compound, space group, case, method, result
AgCu2I3, Imm2, interstitial H, "r2SCAN+rVV10, against HSE06's band edges", donor level below the CBM 2.06 eV; interstitial hydrogen acceptor energy E_A − E_V 1.09 eV; depth of the defect's deepest level from the nearer band edge 1.09 eV
"Si: silicon with 3 B and 1 Ga added, and 3 Si removed, structure f10979", -, -, our DFT code (PBEsol), E_rel (start = 0) -0.71 eV
ScWB4, Immm, -, r2SCAN meta-GGA, V/N 9 Å³ per atom
TlBi4O4Cl7, "C2221, orthorhombic", -, HSE06+D3, calculated energy gap 2.9 eV
ThCuPO, "P4/nmm, tetragonal", -, r2SCAN+rVV10, formation energy per atom -2.2 eV/atom
Al2TeSe2, "Cmc21, orthorhombic", -, HSE06 hybrid DFT, calculated E_g^dir 2.81 eV
ThCu2AsN, Cmcm, -, r2SCAN meta-GGA, magnetic moment per atom 0.0 μ_B/atom
ScTaN2, "P63/mmc, hexagonal", (10-12) facet, DFT (PBE), WF 4.0 eV
TaTc, Pm-3m, -, DFT (PBE), density 14.33 g/cm³; decomposition energy ΔE_d (compound minus competing phases) -153 meV per atom; atomisation energy per atom 8.01 eV/atom; D(E_F) 0.24 per eV per atom
delafossite silver aluminate, "R-3m, rhombohedral", -, "PET-OMat, on slabs that it relaxed and DFT didn't", "mean surface energy γ of the equilibrium morphology, with slab geometries optimised by an ML potential alone 0.84 J/m2; fraction of the equilibrium crystal shape covered by its dominant {hkl} family, from slabs relaxed only with a machine-learning potential 83 %; flatness of the Wulff polyhedron from surface slabs optimised solely by an ML potential 1; elongation ratio of the Wulff construction (ML-potential-relaxed slabs, no DFT relaxation) 1.79; Wulff particle sphericity Ψ (slabs relaxed by MLFF only) 0.82"
Rh3Ag/Ru(0001) under −1% strain, -, -, RPBE, d-band center -1.77 eV; minimum exchange energy with the second layer 0.66 eV; OH scaling-relation residual 0.04 eV
"beryllium-doped GaSb with a dopant concentration of 10^19.75 cm⁻³, annealed at 550 °C after growth at 700 °C, an anion share of 0.95 and a hydrogen partial pressure of 10^−0.5 bar", -, -, VASP (PBEsol with hybrid band edges), log10 of the hole concentration in cm⁻³ 19.75; log10 of the number of compensating elementary charges per cm³ 16.99; common logarithm of the solubility per cubic centimeter 20.11; supersaturation of the dopant -0.182 eV